Calculations on Pd₃Cu₄ (R3̄m) with r2SCAN yield a theoretical band gap of 0.00 eV.
With r2SCAN, we obtain for Mg₂Ni₃P (R3̄m) a theoretical band gap of 0.00 eV.
Calculations on TiO₂-OI (Pbca) with HSE06 yield a theoretical band gap of 3.62 eV. As measured, it has a band gap of 3.23 eV (brookite).
Calculations on TlZn₂Cl₅ (Fd3̄m) with r2SCAN+rVV10 yield a theoretical band gap of 4.26 eV.